DFT results

Sr₂InTaO₆ in C2/m / DFT (r2SCAN) (remark: doubtful: it includes the strain energy of another functional's geometry) / relative total energy (P4/mmm phase taken as zero): -94.40 meV/atom
KLaSn₂O₆ in P4/mmm, space group Cm before optimization / MACE-MPA-0+D3(BJ) (machine-learned potential) / relative total energy (P4/mmm phase taken as zero): 0.00 meV/atom
Ba2SnTiO6 in P4/mmm, started as Pmmm / DFT (PBEsol) / relative total energy (P4/mmm phase taken as zero): 0.00 meV/atom
AuIn in Fm-3m / PET-OMat-S (machine-learned potential) / relative total energy (P4/mmm phase taken as zero): -57.46 meV/atom
NiCu in Pm-3m / revPBE (remark: doubtful: it includes the strain energy of another functional's geometry) / relative total energy (P4/mmm phase taken as zero): 19.17 meV/atom
NaBiTe₂ in Fdd2 / DFT (r2SCAN) / relative total energy (P4/mmm phase taken as zero): -96.23 meV/atom
Sr₂ZrRuO₆ in I4/m / MACE-MPA-0 (machine-learned potential) / relative total energy (P4/mmm phase taken as zero): -49.47 meV/atom
ordered Mg₀.₇₅Zn₀.₂₅O in R-3m / DFT (PBEsol) / relative total energy (P4/mmm phase taken as zero): 2.52 meV/atom
RuPd in R-3m / SevenNet-0 (machine-learned potential) / relative total energy (P4/mmm phase taken as zero): -11.02 meV/atom
tetrataenite (NiFe), relaxed from Cmmm / DFT (r2SCAN) (remark: doubtful: it includes the strain energy of another functional's geometry) / relative total energy (P4/mmm phase taken as zero): 0.33 meV/atom
ordered BaZr₀.₅Ti₀.₅O₃ in Fm-3m / DFT (PBEsol) (remark: doubtful: it includes the strain energy of another functional's geometry) / relative total energy (P4/mmm phase taken as zero): -12.45 meV/atom
PbBi in Pm-3m / DFT (PBE) (remark: doubtful) / relative total energy (P4/mmm phase taken as zero): 11.33 meV/atom
ordered PbHf₀.₅Ti₀.₅O₃ in R3m / SevenNet-0 (machine-learned potential) / relative total energy (P4/mmm phase taken as zero): -28.12 meV/atom
CuIn in R-3m / DFT (PBEsol) (remark: doubtful: it includes the strain energy of another functional's geometry) / relative total energy (P4/mmm phase taken as zero): 48.46 meV/atom
HfZrO4 in P21/c / DFT (PBEsol) (remark: doubtful: it includes the strain energy of another functional's geometry) / relative total energy (P4/mmm phase taken as zero): 7.18 meV/atom
Pb2ZrTiO6 in P4mm / DFT (LDA) (remark: doubtful: it includes the strain energy of another functional's geometry) / relative total energy (P4/mmm phase taken as zero): -46.55 meV/atom
CdCoO3 in P4/mmm, started as P4/mbm / SevenNet-l3i5 (machine-learned potential) / relative total energy (P4/mmm phase taken as zero): 0.00 meV/atom
ordered SrZr₀.₅Hf₀.₅O₃ in I4/m / DFT (PBE) / relative total energy (P4/mmm phase taken as zero): -31.77 meV/atom
Sr₂SnTiO₆ in P4/mmm, starting from the P4mm structure / r2SCAN+rVV10 (remark: doubtful: it includes the strain energy of another functional's geometry) / relative total energy (P4/mmm phase taken as zero): -0.03 meV/atom
CaPbHf₂O₆ in Amm2 / MACE-MPA-0 (machine-learned potential) / relative total energy (P4/mmm phase taken as zero): -43.92 meV/atom
ordered Ca₀.₅Sr₀.₅SnO₃ in Amm2 / RPBE (remark: doubtful: it includes the strain energy of another functional's geometry) / relative total energy (P4/mmm phase taken as zero): -11.02 meV/atom
MoCo in R-3m / DFT (r2SCAN) (remark: not the ground state; doubtful) / relative total energy (P4/mmm phase taken as zero): 183.1 meV/atom
LiCuH₂ in R-3m, starting from the C2/m structure / DFT (LDA) (remark: doubtful: it includes the strain energy of another functional's geometry) / relative total energy (P4/mmm phase taken as zero): 53.40 meV/atom